Computed values

When kyawthuite (bismuth antimonate) is calculated with the study of doping limits (r²SCAN+rVV10, against HSE06's band edges), the depth of the n-type pinning level below the bottom of the conduction band is 0.12 eV and the Fermi-level limit for hole doping, measured upward from the top of the valence band is 1.06 eV.
We ran the study of doping limits (r²SCAN, against HSE06's band edges) on Ra$_4$Zr$_3$O$_{10}$ [I4/mmm, no. 139] and found that its depth of the n-type pinning level below the bottom of the conduction band is -0.27 eV and its Fermi-level limit for hole doping, measured upward from the top of the valence band is 1.01 eV.
When Ca$_2$MgO$_3$ [P-3m1, no. 164] is calculated with the study of doping limits (r²SCAN, against HSE06's band edges), the depth of the n-type pinning level below the bottom of the conduction band is 0.56 eV and the Fermi-level limit for hole doping, measured upward from the top of the valence band is 0.23 eV.
When Pb$_2$(PO$_4$)I [P2$_1$/c, no. 14] is calculated with the study of doping limits (r²SCAN, against HSE06's band edges), the depth of the n-type pinning level below the bottom of the conduction band is 0.83 eV.